Computed values

S3Se3Sn2Ti [P3m1], neutral Se on the S site (site 2 of 3), 36-atom supercell, referenced to the pure elements | DFT (LDA) (remark: doubtful: it includes the strain energy of another functional's geometry) | defect formation enthalpy ΔH_f 0.26 eV
Ge2Hf3O16Si2Sn [Pmm2] | MACE-MPA-0 (machine-learned potential) | compression modulus 213 GPa
WSn3O8 [Pmmm] | DFT-PBEsol | a 3.174 Å | unit cell dimension b 6.755 Å | cell parameter along the c axis 6.855 Å
corundum-type In2O3(0001) slab, d_slab = 9.8 Å | HSE06@PBE | electron affinity χ 4.98 eV; vs lab value: In2O3 (Ia-3): electron affinity 4.5 eV